DFT results

ordered Sn0.6Si0.4 [#160] by RPBE (remark: doubtful: it includes the strain energy of another functional's geometry) => formation energy 0.19 eV atom⁻¹
orthorhombic Bi2S3, using the Bi2Se3 cell parameters by DFT (LDA) => calculated smallest valence-to-conduction band gap at the same k-point 1.222 eV; vs measured: Bi2S3 (Pnma): smallest direct gap = 1.7 eV (electrodeposited film)
WMo6CrN8 [#6], +2% isotropic strain within the (001) plane by DFT (LDA) => longest N–neighbour distance in the first coordination sphere 2.219 Å, out-of-plane strain ε_⊥ for the (001) orientation -1.085 %
CsPbF2I [#47] by DFT (PBE) => ρ 5.184 g/cm³, mean NN distance 2.852 Å, lattice parameter a 4.357 Å, unit cell dimension b 4.632 Å, length of lattice vector c 16.03 Å, average of the 2 shortest interatomic distances from the F site 2.454 Å